{"formula": "ordered MoSe₁.₆Te₀.₄", "sg": "Cm", "case": "two-dimensional structure, 2 layers", "xc": "HSE06", "calculated band gap [eV]": 1.68}
{"formula": "ZrNiCuSi₂", "sg": "I4̄m2", "xc": "r2SCAN", "formation energy [eV per atom]": -0.70}
{"formula": "TiMnRhGe", "sg": "F4̄3m", "xc": "PET-OMat-S (machine-learned potential)", "formation energy [eV per atom]": -0.59}
{"formula": "Ca₃MnNiO₆", "sg": "R3̄c", "case": "Oᵢ⁰ defect, 44-atom cell", "xc": "PBEsol+U", "remark": "not the ground state", "net spin moment of the cell [μB]": 20, "largest spin moment on one atom [μB]": 2.828}
{"formula": "MgFe₂", "sg": "Fd3̄m", "case": "V_Mg⁰ defect, 24-atom cell", "xc": "PBEsol", "density of states within about 0.4 eV of the Fermi level [states/eV per atom]": 1.015, "spin polarisation near the Fermi level [%]": -22.84, "net spin moment of the cell [μB]": 27.25, "largest spin moment on one atom [μB]": 1.796}
{"formula": "In2GaSe2S", "sg": "P3m1", "case": "Br substituting for Se (site 2 of 4), 1 in 16", "xc": "LDA", "remark": "doubtful: the moment doesn't fit the electron count, so bands are partly filled on this k-mesh", "net spin moment of the cell [μB]": 0.664, "largest spin moment on one atom [μB]": 0.105}
{"formula": "Pd₇InBi₂Te₂", "sg": "I4/mmm", "case": "In_Te⁰ defect, 24-atom cell", "xc": "BEEF-vdW", "density of states within about 0.4 eV of the Fermi level [states/eV per atom]": 0.401}
{"formula": "ordered Ta₀.₈Nb₀.₂(001) surface", "sg": "I4/m", "case": "11.5 Å film", "xc": "HISS", "calculated band gap [eV]": 0.00}